Calculated properties

According to r2SCAN, Na$_3$CaCO$_7$P (P2$_1$/m) has a V$_{zz}$(P) of 0.42 ×10²¹ V/m² and an asymmetry parameter of the electric field gradient at P of 0.65.
At the r2SCAN level, AgCu$_6$Pd (P4/mmm) shows a worst-axis ρ$_{0λ}$ of 11.3 ×10⁻¹⁶ Ω m².
At the r2SCAN+U level, Na3Ni2ScO6 (C2/m) shows an energy above the convex hull of 39 meV per atom and a theoretical density of 4.33 g cm⁻³.
At the r2SCAN+rVV10 level, Tl2Hg3S4 (C2/c) shows a 11 component of the elastic stiffness tensor in Voigt notation of 40.7 GPa, a 12 component of the elastic stiffness tensor in Voigt notation of 27.3 GPa, a 13 component of the elastic stiffness tensor in Voigt notation of 15.0 GPa, a 22 component of the elastic stiffness tensor in Voigt notation of 63.5 GPa, a 23 component of the elastic stiffness tensor in Voigt notation of 22.6 GPa and a 33 component of the elastic stiffness tensor in Voigt notation of 34.2 GPa.
At the r2SCAN+rVV10 level, AuSn2Te (R3m, no. 160) shows a L* of 88, a CIELAB a* of -1, a b* (CIELAB color) of 4 and a CIE 1976 a,b chroma of 4.
At the r2SCAN level, Zn$_6$PdTi (Amm2) shows a V$_{zz}$(Ti) of -2.05 ×10²¹ V/m², an asymmetry parameter of the electric field gradient at Ti of 0.33, a Ti quadrupolar coupling constant C$_Q$ (absolute value) of 12.2 MHz, a highest pure quadrupole resonance frequency of titanium of 2.59 MHz, a V$_{zz}$(Pd) of 1.98 ×10²¹ V/m² and an asymmetry parameter of the electric field gradient at Pd of 0.41.
According to r2SCAN+rVV10, Np$_3$CrTl$_3$Se$_8$ (R$\bar{3}$m) has a maximum integrated spin magnetization within an atomic sphere of 3.49 μ_B.
At the r2SCAN level, CaSr$_2$Ba$_3$ (Cmmm) shows a V/N of 58.4 Å^3/atom.
At the r2SCAN level, OsGd$_2$NaO$_6$ (P2$_1$/c) shows an E$_{form}$ of -2.61 eV per atom.
According to r2SCAN, AlNi$_6$Mn (P4/mmm) has an average Bader volume per Mn atom of 10.0 Å3, an average Bader volume per Ni atom of 12.3 Å3 and an average Bader volume per Al atom of 5.0 Å3.
At the r2SCAN level, TbCo2Ge2 (I4/mmm, no. 139) shows an interband imaginary permittivity ε″ at 3 eV of 11 and an interband imaginary permittivity ε″ at 5 eV of 9.3.
According to r2SCAN, AuCu$_2$Y$_6$ (Immm) has a worst-axis ρ$_{0λ}$ of 44.3 ×10⁻¹⁶ Ω m².